Simulation summary

Within r2SCAN, SrOsIrSi2 in I-4m2 is found to have a magnetic moment per atom of 0.00 μB per atom.
Ir3B in #167 was studied in r2SCAN, where its magnetic moment per atom equals 0.00 μB per atom.
Within r2SCAN, orthorhombic LaRhO3 is found to have a magnetic moment per atom of 0.00 μB per atom.
Ca5Mg12Al12 in #217 was studied in r2SCAN, where its magnetic moment per atom equals 0.00 μB per atom.
Within r2SCAN, Ac5Pb3Ge in #193 is found to have a magnetic moment per atom of 0.00 μB per atom.
CaMnNI in #59 was studied in r2SCAN, where its magnetic moment per atom equals 0.00 μB per atom.
MgHfAgB3 in #166 was studied in r2SCAN, where its magnetic moment per atom equals 0.00 μB per atom.
ScCo2Si2 in I4/mmm was studied in PBEsol, where its magnetic moment per atom equals 0.00 μB per atom.
ordered BaAlGe0.75Si0.25 in #194 was studied in r2SCAN+rVV10, where its magnetic moment per atom equals 0.00 μB per atom.
CaLa4O6 in #12 was studied in r2SCAN, where its magnetic moment per atom equals 0.00 μB per atom.
RbCdCl3 in #62 was studied in r2SCAN+rVV10, where its magnetic moment per atom equals 0.00 μB per atom.
BiSbTeSe2 in R3m was studied in r2SCAN, where its magnetic moment per atom equals 0.00 μB per atom.